Calculated properties

When the (10-1) surface of Ba4CeMn3(PO4)8 (space group C2/m) is calculated with r2SCAN meta-GGA, the surface formation energy is 0.72 J m⁻².